The 24 Ga atoms in low-density a-InGaZnO4 (ρ = 5.24 g/cm³) (defect-free, quenched sample 4) was studied in r²SCAN with semicore states (remark: such values missed their lab check; a learned potential made the glass), where its mean absolute ⁷¹Ga quadrupolar coupling constant C_Q over all sites equals 17.3 MHz and its mean absolute value of C_Q (eQV_zz/h) for ⁷¹Ga in the 22 GaO4 units equals 17.3 MHz.